Simulation summary

According to r²SCAN, tetragonal Pd<sub>2</sub>Au<sub>2</sub>Zn (I4/mmm, no. 139) has a mass per unit volume of 14.36 g/cm3, an average nearest-neighbor distance of 2.692 Å, a lattice parameter a of 2.943 Å, a unit-cell parameter c of 17.95 Å and an average distance from the Zn site to its 8 nearest neighbors of 2.590 Å.
At the MACE-MPA-0 (machine-learned potential) level, monoclinic Pb<sub>7</sub>Se<sub>2</sub>Te<sub>5</sub> (C2/m, no. 12) (remark: without LO-TO splitting) shows a highest optical phonon frequency at Γ of 140 1/cm.
According to PET-MAD-S 1.6 (machine-learned potential), cubic Ti<sub>3</sub>InB (Pm-3m, no. 221) has a speed of sound (longitudinal, polycrystalline) of 6.965 km s⁻¹, an aggregate shear-wave velocity V<sub>S</sub> of 4.188 km s⁻¹ and a θ<sub>D</sub>^el of 546.7 K.
At the r²SCAN level, rhombohedral Nb<sub>2</sub>W<sub>2</sub>C<sub>3</sub> (R3m, no. 160) shows an electronic DOS in a window of about ±0.2 eV centered on the Fermi energy of 0.415 states/eV per atom.
According to HSE06, tetragonal Pt<sub>4</sub>Cu (I4/m, no. 87) has an electronic DOS in a window of about ±0.2 eV centered on the Fermi energy of 0.666 states/eV per atom, an isotropic shear modulus μ (Hill approximation) of 66.01 GPa, a VRH-averaged elastic modulus E of 181.5 GPa, a stiffness matrix element C11 of 305.4 GPa, a stiffness matrix element C12 of 185.4 GPa and a stiffness matrix element C13 of 223.2 GPa.
According to SevenNet-l3i5 (machine-learned potential), monoclinic CeZrPd<sub>2</sub>Sb<sub>2</sub> (C2/m, no. 12) (-1.5% uniaxial strain along [11-20]) has a highest phonon frequency at q = 0 for the cell used in the calculation of 179.3 1/cm, a strain energy E<sub>s</sub> of 1.476 meV atom⁻¹ and an applied uniaxial stress (σ > 0 for tension) of -1.404 GPa.
According to PET-OMAD-S+D3(BJ) (machine-learned potential), hexagonal MgCl<sub>2</sub> (P6<sub>3</sub>mc, no. 186) has an isotropic average of the lattice thermal conductivity tensor at 300 K of 7.186 W/m-K, a phonon thermal conductivity κ<sub>ph</sub> in the plane normal to c at 300 K of 10.24 W/m-K, a phonon thermal conductivity along the c-axis at 300 K of 1.076 W/m-K and a mean phonon thermal conductivity κ<sub>ph</sub> at 300 K, excluding phonon-isotope scattering of 7.392 W/m-K.
At the PET-OMat-S (machine-learned potential) level, EuFCl (P4/nmm) shows a volume per atom of 20 Å^3/atom.
At the PET-OMat-S (machine-learned potential) level, hexagonal CdMoN<sub>2</sub> (P6<sub>3</sub>mc, no. 186) shows a bulk modulus of 170 GPa.
According to r²SCAN, BaCF (C2/m) has an enthalpy of formation of -2.2 eV atom⁻¹.
At the r²SCAN level, orthorhombic MgZnSiO<sub>4</sub> (Imma, no. 74) (remark: without LO-TO splitting) shows a highest optical phonon frequency at Γ of 789 1/cm.
According to HSE12, orthorhombic Ir<sub>3</sub>Zn (Cmmm, no. 65) has an electronic DOS in a window of about ±0.2 eV centered on the Fermi energy of 0.547 states/eV per atom and a mean Fermi velocity ⟨v<sub>F</sub>⟩ of 6.290 10⁵ m/s.